Computed values

BaTa2O6 in C2/m was studied in r²SCAN, where its mean distance from Ta to its 6 nearest neighbours equals 2.019 Å.

Within r²SCAN, BaGaTaO5 in C2/c is found to have a mean distance from Ta to its 6 nearest neighbours of 1.990 Å.

Mg3TaNb2N6 in C2/m was studied in r²SCAN, where its mean distance from Ta to its 6 nearest neighbours equals 2.147 Å and its mean distance from Nb to its 6 nearest neighbours equals 2.176 Å.

LuTaSe₄ in P2/c, monoclinic was studied in HSE06, where its mean distance from Ta to its 6 nearest neighbours equals 2.567 Å.